Relaxed structures from a DFT study of interstitial Li at the As core of the perfect 60° dislocation in GaAs (F-43m)

They can include metastable forms and reference structures, such as a clean host or a free molecule. Learned potentials proposed many of the starting structures, and made any amorphous part.

The defect in the dipole's cell (As288Ga288Li, net moment 1 μB), relaxed in r2SCAN:
577
Lattice="18.9511 -19.7375 -0.8986 22.6495 19.7375 0.508 0 0 16.0337" pbc="T T T"
As 24.823 -0.432 -0.231
As 23.017 -3.709 0.008
Ga 18.343 -2.881 -0.004
Ga 25.323 -2.869 0.009
Ga 23.182 -6.172 0.139
As 16.106 -3.755 0.083
As 20.643 -16.858 0.209
Ga 23.019 -16.022 0.207
As 23.187 -13.558 0.236
As 25.606 -10.276 0.229
Ga 20.927 -9.452 0.222
As 20.875 -6.992 0.161
As 27.958 -6.919 0.204
Ga 16.27 -6.198 0.224
As 30.341 -3.435 0.183
Ga 16.122 -16.034 0.268
As 16.276 -13.579 0.327
Ga 25.549 -12.765 0.253
Ga 18.578 -12.739 0.266
As 18.623 -10.284 0.267
Ga 27.95 -9.435 0.27
Ga 30.301 -5.986 0.276
As 11.158 -0.676 0.286
Ga 14.068 -9.483 0.387
As 14.012 -7.059 0.39
Ga 11.646 -3.054 0.421
As 11.785 -10.291 0.512
Ga 32.878 -2.737 0.496
Ga 9.473 -6.385 0.619
As 7.158 -7.052 0.726
As 9.466 -3.998 0.731
As 40.428 -0.434 0.664
As 33.512 -0.317 0.731
Ga 35.918 0.444 0.686
As 36.464 2.868 0.837
Ga 5.158 -2.87 0.875
Ga 1.193 0.446 1.049
Ga 32.136 3.966 1.01
Ga 34.443 7.039 0.962
As 5.665 -0.445 1.079
Ga 8.059 0.302 1.061
As 8.821 2.73 1.144
As 32.13 6.356 1.063
As 29.899 3.113 1.155
Ga 11.416 3.569 1.242
Ga 27.563 7.076 1.247
Ga 29.813 10.276 1.166
As 11.319 6.064 1.252
Ga 13.675 6.945 1.33
As 13.663 9.457 1.277
As 27.521 9.496 1.262
Ga 25.327 13.586 1.343
Ga 25.451 3.742 1.413
As 18.41 6.153 1.41
As 25.315 6.188 1.355
Ga 20.717 6.983 1.406
As 20.671 9.444 1.379
Ga 16.009 10.279 1.352
Ga 22.974 10.281 1.354
As 23.025 12.737 1.383
As 16.066 12.764 1.356
Ga 18.426 13.56 1.399
As 25.494 16.039 1.422
As 16.265 2.832 1.456
As 23.214 2.86 1.505
Ga 18.569 3.689 1.493
As 18.623 16.023 1.46
Ga 20.994 16.867 1.469
As 14.448 -0.542 1.554
As 21.365 -0.441 1.748
Ga 16.686 0.385 1.663
Ga 23.622 0.421 1.731
As 28.275 -0.356 1.773
As 19.522 -3.717 2.023
Ga 21.799 -2.882 1.983
As 26.606 -3.655 2.057
Ga 14.945 -2.933 2.07
Ga 28.953 -2.766 2.119
Ga 30.276 0.895 2.05
Ga 19.534 -16.021 2.223
Ga 22.036 -12.732 2.241
As 22.092 -10.268 2.228
Ga 24.422 -9.453 2.224
As 17.422 -7.014 2.228
As 24.389 -6.978 2.159
Ga 19.701 -6.172 2.158
Ga 26.716 -6.134 2.184
Li 10.761 0.94 2.226
As 17.2 -16.881 2.259
As 19.708 -13.562 2.263
Ga 15.18 -12.731 2.346
As 29.118 -10.31 2.296
Ga 17.483 -9.461 2.276
As 31.477 -6.884 2.311
As 15.199 -10.295 2.375
Ga 12.871 -6.274 2.413
As 12.761 -3.855 2.402
Ga 10.639 -9.527 2.539
Ga 33.855 -6.119 2.456
As 34.019 -3.637 2.506
As 10.613 -7.126 2.598
Ga 36.452 -2.861 2.571
As 36.976 -0.431 2.68
Ga 39.352 0.422 2.677
Ga 6.068 -6.217 2.756
Ga 8.454 -3.146 2.783
Ga 32.572 0.724 2.778
As 6.146 -3.783 2.858
Ga 35.461 3.785 2.862
As 35.539 6.209 2.944
As 2.262 -0.413 3.049
As 33.171 3.082 2.982
As 8.986 -0.763 3.136
Ga 4.63 0.446 3.091
As 5.197 2.867 3.109
Ga 7.641 3.62 3.144
Ga 30.995 7.113 3.091
As 30.965 9.516 3.148
Ga 28.764 3.906 3.176
As 7.757 6.11 3.162
As 28.716 6.315 3.235
As 12.675 2.706 3.316
Ga 10.128 6.905 3.252
Ga 12.49 10.327 3.264
Ga 26.393 10.304 3.283
As 26.421 12.74 3.331
As 26.6 2.914 3.422
Ga 15.023 3.637 3.421
As 14.88 6.12 3.361
As 21.885 6.16 3.415
Ga 17.213 6.966 3.402
Ga 24.164 7.006 3.364
As 17.181 9.443 3.365
As 24.113 9.456 3.35
Ga 19.511 10.264 3.384
As 19.571 12.729 3.4
Ga 21.899 13.565 3.397
Ga 24.426 16.89 3.444
Ga 13.225 0.196 3.505
As 19.772 2.858 3.523
Ga 22.047 3.704 3.495
As 22.095 16.023 3.463
As 17.902 -0.447 3.717
Ga 20.165 0.411 3.712
Ga 27.047 0.496 3.726
As 24.823 -0.432 3.778
As 23.017 -3.709 4.017
Ga 18.343 -2.881 4.006
Ga 25.324 -2.869 4.018
Ga 23.182 -6.172 4.148
As 16.105 -3.754 4.094
As 20.642 -16.858 4.219
Ga 23.017 -16.021 4.219
As 23.186 -13.557 4.245
As 25.606 -10.275 4.238
Ga 20.927 -9.452 4.23
As 20.875 -6.992 4.17
As 27.958 -6.918 4.213
Ga 16.269 -6.198 4.232
As 30.341 -3.434 4.191
Ga 16.122 -16.034 4.277
As 16.276 -13.579 4.336
Ga 25.549 -12.764 4.262
Ga 18.578 -12.739 4.275
As 18.623 -10.284 4.276
Ga 27.95 -9.433 4.282
Ga 30.301 -5.986 4.285
Ga 14.068 -9.483 4.395
As 14.013 -7.059 4.4
Ga 11.645 -3.04 4.421
As 11.13 -0.654 4.425
As 11.785 -10.291 4.521
Ga 32.878 -2.737 4.505
Ga 9.474 -6.381 4.632
As 7.16 -7.052 4.736
As 40.426 -0.434 4.672
As 33.512 -0.317 4.74
Ga 35.918 0.444 4.695
As 9.47 -3.994 4.757
As 36.464 2.868 4.845
Ga 5.162 -2.859 4.891
Ga 32.137 3.966 5.018
Ga 34.443 7.039 4.97
As 5.693 -0.439 5.091
Ga 8.103 0.344 5.116
Ga 1.19 0.445 5.06
As 32.131 6.356 5.072
As 8.816 2.746 5.151
As 29.9 3.113 5.164
Ga 29.814 10.277 5.175
Ga 11.356 3.464 5.289
As 11.316 6.008 5.264
Ga 13.655 6.929 5.343
Ga 27.563 7.077 5.256
As 13.659 9.447 5.286
As 27.521 9.497 5.271
Ga 25.451 3.742 5.421
As 18.41 6.154 5.42
As 25.315 6.188 5.364
Ga 20.717 6.984 5.415
As 20.671 9.444 5.388
Ga 16.005 10.274 5.361
Ga 22.975 10.281 5.363
As 23.026 12.738 5.392
As 16.065 12.76 5.365
Ga 18.424 13.558 5.408
Ga 25.328 13.588 5.353
As 25.498 16.041 5.431
As 16.26 2.838 5.478
As 23.214 2.86 5.514
Ga 18.566 3.69 5.502
As 18.622 16.022 5.468
Ga 20.993 16.866 5.478
As 14.461 -0.541 5.602
Ga 16.697 0.395 5.677
Ga 23.622 0.421 5.74
As 21.364 -0.441 5.757
As 28.275 -0.356 5.781
As 19.522 -3.717 6.032
Ga 21.799 -2.881 5.992
As 26.606 -3.655 6.066
Ga 14.937 -2.947 6.084
Ga 28.953 -2.766 6.127
Ga 30.276 0.895 6.058
Ga 19.533 -16.021 6.232
As 22.092 -10.267 6.237
Ga 24.422 -9.452 6.232
As 17.421 -7.013 6.237
As 24.389 -6.977 6.168
Ga 19.7 -6.172 6.167
Ga 26.716 -6.133 6.193
As 17.2 -16.881 6.267
As 19.708 -13.562 6.272
Ga 22.036 -12.732 6.25
As 29.119 -10.315 6.302
Ga 17.483 -9.46 6.285
As 31.477 -6.885 6.319
Ga 15.18 -12.73 6.355
As 15.199 -10.295 6.384
Ga 12.869 -6.269 6.421
As 12.749 -3.853 6.411
Ga 10.639 -9.527 6.548
Ga 33.855 -6.119 6.464
As 34.018 -3.637 6.515
As 10.614 -7.127 6.609
Ga 36.452 -2.862 6.579
As 36.976 -0.431 6.688
Ga 39.351 0.422 6.686
Ga 6.071 -6.211 6.765
Ga 8.453 -3.098 6.804
Ga 32.572 0.724 6.786
As 6.154 -3.779 6.867
Ga 35.461 3.785 6.87
As 33.171 3.082 6.991
As 35.539 6.209 6.953
As 9.038 -0.731 7.118
As 2.264 -0.413 7.057
Ga 4.635 0.441 7.095
As 5.199 2.865 7.117
Ga 30.995 7.113 7.1
Ga 7.642 3.625 7.156
Ga 28.764 3.906 7.184
As 7.758 6.113 7.171
As 28.716 6.314 7.243
Ga 10.136 6.897 7.248
As 30.965 9.516 7.157
As 12.672 2.714 7.324
Ga 12.488 10.325 7.27
Ga 26.393 10.306 7.291
As 26.423 12.742 7.339
As 26.6 2.914 7.43
Ga 14.994 3.644 7.439
As 14.882 6.126 7.368
As 21.885 6.16 7.424
Ga 17.211 6.97 7.411
Ga 24.164 7.007 7.372
As 17.182 9.445 7.373
As 24.113 9.456 7.359
Ga 19.511 10.265 7.392
As 19.572 12.73 7.409
Ga 21.899 13.566 7.406
Ga 13.141 0.25 7.469
As 19.77 2.858 7.532
Ga 22.045 3.704 7.503
As 22.095 16.024 7.471
Ga 24.427 16.891 7.452
As 17.901 -0.445 7.731
Ga 20.164 0.412 7.722
Ga 27.047 0.497 7.734
As 24.823 -0.431 7.786
As 23.017 -3.709 8.025
Ga 18.34 -2.88 8.014
Ga 25.323 -2.869 8.026
As 16.103 -3.754 8.107
As 20.643 -16.858 8.227
Ga 23.019 -16.022 8.226
As 25.606 -10.275 8.246
Ga 20.927 -9.452 8.239
As 20.874 -6.991 8.179
As 27.958 -6.919 8.221
Ga 16.268 -6.197 8.242
Ga 23.182 -6.172 8.156
As 30.341 -3.435 8.2
Ga 16.122 -16.034 8.285
As 16.276 -13.579 8.344
As 23.187 -13.557 8.253
Ga 25.55 -12.763 8.27
Ga 18.578 -12.739 8.283
As 18.623 -10.283 8.284
Ga 27.952 -9.435 8.287
Ga 30.3 -5.986 8.292
Ga 14.068 -9.482 8.403
As 14.011 -7.058 8.408
Ga 11.642 -3.018 8.437
As 11.131 -0.645 8.41
As 11.785 -10.291 8.529
Ga 32.878 -2.737 8.513
Ga 9.472 -6.375 8.639
As 7.16 -7.052 8.744
As 40.427 -0.434 8.681
As 33.511 -0.317 8.748
Ga 35.917 0.444 8.703
As 9.471 -3.991 8.761
Ga 5.163 -2.857 8.896
As 36.464 2.868 8.854
Ga 32.136 3.966 9.027
Ga 34.443 7.039 8.979
As 5.701 -0.44 9.094
Ga 8.12 0.336 9.094
Ga 1.192 0.445 9.067
As 32.131 6.356 9.08
As 8.819 2.743 9.156
As 29.9 3.113 9.172
Ga 29.813 10.277 9.183
Ga 11.353 3.46 9.289
As 11.316 6.007 9.269
Ga 13.653 6.93 9.348
Ga 27.563 7.077 9.264
As 13.659 9.448 9.294
As 27.521 9.497 9.279
Ga 25.451 3.742 9.429
As 18.409 6.154 9.427
As 25.315 6.188 9.372
Ga 20.716 6.984 9.423
As 20.671 9.445 9.396
Ga 16.004 10.275 9.369
Ga 22.975 10.282 9.371
As 23.027 12.739 9.4
As 16.065 12.761 9.373
Ga 18.424 13.559 9.416
Ga 25.329 13.589 9.36
As 25.499 16.041 9.439
As 16.258 2.839 9.482
As 23.214 2.86 9.522
Ga 18.562 3.69 9.511
As 18.622 16.022 9.476
Ga 20.993 16.866 9.486
As 14.446 -0.539 9.573
Ga 16.677 0.392 9.686
Ga 23.623 0.421 9.748
As 21.366 -0.441 9.765
As 28.275 -0.356 9.79
As 19.521 -3.716 10.04
Ga 21.798 -2.881 10
As 26.606 -3.655 10.073
Ga 14.932 -2.928 10.091
Ga 28.952 -2.766 10.135
Ga 30.276 0.895 10.067
Ga 19.534 -16.021 10.24
As 22.092 -10.268 10.245
Ga 24.423 -9.454 10.241
As 17.421 -7.012 10.246
As 24.39 -6.978 10.176
Ga 19.699 -6.171 10.175
Ga 26.716 -6.133 10.2
As 17.201 -16.881 10.276
As 19.708 -13.563 10.28
Ga 22.037 -12.732 10.258
As 29.119 -10.314 10.31
Ga 17.482 -9.459 10.294
As 31.477 -6.884 10.327
Ga 15.179 -12.73 10.363
As 15.198 -10.294 10.393
Ga 12.869 -6.267 10.43
As 12.751 -3.853 10.416
Ga 33.855 -6.118 10.472
As 34.018 -3.637 10.523
Ga 10.639 -9.525 10.556
As 10.614 -7.126 10.615
Ga 36.452 -2.861 10.587
As 36.976 -0.431 10.696
Ga 39.352 0.422 10.693
Ga 6.071 -6.21 10.772
Ga 8.456 -3.098 10.805
Ga 32.572 0.724 10.794
As 6.156 -3.778 10.873
Ga 35.461 3.785 10.879
As 33.171 3.082 10.999
As 35.539 6.209 10.961
As 9.046 -0.731 11.111
As 2.267 -0.413 11.064
Ga 4.64 0.439 11.094
As 5.201 2.864 11.124
Ga 30.995 7.113 11.108
Ga 7.644 3.624 11.152
Ga 28.764 3.906 11.192
As 7.759 6.113 11.179
Ga 10.136 6.899 11.249
As 30.965 9.516 11.165
As 12.673 2.711 11.325
As 28.716 6.315 11.252
Ga 12.488 10.326 11.277
Ga 26.394 10.306 11.299
As 26.424 12.742 11.347
As 26.6 2.914 11.439
Ga 14.993 3.644 11.442
As 14.882 6.126 11.374
As 21.886 6.161 11.432
Ga 17.211 6.97 11.418
Ga 24.165 7.007 11.38
As 17.182 9.445 11.381
As 24.114 9.457 11.367
Ga 19.511 10.266 11.4
As 19.572 12.73 11.417
Ga 21.9 13.566 11.414
Ga 13.141 0.244 11.452
As 19.772 2.859 11.538
Ga 22.046 3.705 11.511
As 22.095 16.024 11.479
Ga 24.427 16.891 11.458
As 17.904 -0.444 11.733
Ga 20.165 0.412 11.728
Ga 27.047 0.496 11.743
As 24.823 -0.432 11.794
As 23.017 -3.709 12.033
Ga 18.339 -2.879 12.022
Ga 25.323 -2.869 12.034
As 16.101 -3.751 12.113
As 20.644 -16.859 12.236
Ga 23.021 -16.023 12.231
Ga 20.927 -9.452 12.247
As 20.874 -6.991 12.187
As 27.958 -6.917 12.229
Ga 23.182 -6.172 12.164
As 30.341 -3.434 12.208
Ga 16.122 -16.034 12.293
As 23.187 -13.558 12.262
Ga 25.551 -12.768 12.278
Ga 18.578 -12.739 12.291
As 18.623 -10.284 12.292
As 25.607 -10.278 12.256
Ga 27.95 -9.433 12.293
Ga 16.267 -6.193 12.25
Ga 30.3 -5.985 12.301
As 16.276 -13.579 12.352
Ga 14.068 -9.481 12.412
As 14.012 -7.057 12.416
Ga 11.644 -3.016 12.439
As 11.132 -0.643 12.413
As 11.785 -10.291 12.537
Ga 32.878 -2.736 12.522
Ga 9.472 -6.376 12.645
As 40.427 -0.434 12.688
Ga 35.918 0.444 12.711
As 7.16 -7.052 12.751
As 9.473 -3.992 12.763
As 33.512 -0.317 12.757
Ga 5.162 -2.859 12.9
As 36.464 2.868 12.862
Ga 32.136 3.966 13.035
Ga 34.443 7.039 12.987
As 5.702 -0.442 13.099
Ga 8.12 0.334 13.081
Ga 1.192 0.444 13.073
As 32.131 6.356 13.088
As 8.824 2.739 13.155
As 29.899 3.113 13.181
Ga 29.813 10.277 13.191
Ga 11.355 3.463 13.282
As 11.318 6.009 13.273
Ga 27.562 7.077 13.273
As 13.66 9.45 13.301
As 27.521 9.497 13.287
Ga 25.451 3.742 13.438
As 18.411 6.155 13.434
As 25.315 6.188 13.381
Ga 13.655 6.933 13.353
Ga 20.717 6.985 13.431
As 20.672 9.445 13.404
Ga 16.005 10.276 13.376
Ga 22.975 10.282 13.379
As 23.026 12.739 13.408
As 16.065 12.762 13.381
Ga 18.424 13.559 13.424
Ga 25.329 13.588 13.368
As 25.498 16.041 13.447
As 16.264 2.838 13.484
As 23.214 2.86 13.53
Ga 18.566 3.69 13.517
As 18.622 16.022 13.484
Ga 20.993 16.866 13.493
As 14.456 -0.538 13.569
Ga 16.687 0.391 13.689
As 21.365 -0.441 13.773
As 28.275 -0.357 13.798
Ga 23.622 0.421 13.756
As 19.522 -3.717 14.047
Ga 21.799 -2.881 14.008
As 26.606 -3.655 14.082
Ga 14.936 -2.926 14.101
Ga 28.953 -2.766 14.144
Ga 30.276 0.895 14.075
Ga 19.534 -16.021 14.247
Ga 24.422 -9.453 14.248
As 24.389 -6.978 14.184
Ga 19.7 -6.172 14.183
Ga 26.716 -6.134 14.209
As 17.2 -16.881 14.284
As 19.708 -13.563 14.288
Ga 22.036 -12.732 14.266
As 22.092 -10.268 14.253
As 29.118 -10.309 14.316
Ga 17.483 -9.46 14.301
As 17.421 -7.013 14.253
As 31.477 -6.884 14.335
Ga 15.179 -12.73 14.371
As 15.199 -10.295 14.401
Ga 12.87 -6.268 14.437
As 12.752 -3.851 14.421
Ga 33.856 -6.118 14.481
As 34.019 -3.637 14.531
Ga 10.639 -9.527 14.564
As 10.614 -7.127 14.621
Ga 36.452 -2.861 14.596
As 36.976 -0.431 14.705
Ga 39.352 0.422 14.702
Ga 6.071 -6.212 14.779
Ga 8.455 -3.105 14.802
Ga 32.572 0.724 14.803
As 6.154 -3.778 14.879
Ga 35.461 3.785 14.887
As 33.171 3.082 15.007
As 35.539 6.209 14.97
As 9.021 -0.73 15.118
As 2.263 -0.414 15.072
Ga 4.633 0.441 15.091
As 5.201 2.863 15.133
Ga 7.648 3.611 15.146
Ga 30.995 7.113 15.117
Ga 28.764 3.906 15.201
As 7.76 6.104 15.191
Ga 10.13 6.907 15.242
As 30.965 9.516 15.173
As 12.687 2.73 15.325
As 28.716 6.314 15.26
Ga 12.49 10.327 15.284
Ga 26.393 10.306 15.307
Ga 13.182 0.268 15.449
As 26.6 2.914 15.447
Ga 15.013 3.651 15.444
As 14.887 6.131 15.38
As 21.885 6.16 15.44
Ga 17.217 6.973 15.425
Ga 24.164 7.007 15.389
As 17.184 9.447 15.389
As 24.113 9.456 15.376
Ga 19.513 10.266 15.408
As 19.572 12.731 15.425
As 26.423 12.742 15.355
Ga 21.9 13.566 15.422
As 19.772 2.858 15.546
Ga 22.047 3.704 15.519
As 22.095 16.024 15.487
Ga 24.426 16.89 15.465
As 17.904 -0.447 15.74
Ga 20.165 0.412 15.738
Ga 27.047 0.496 15.751
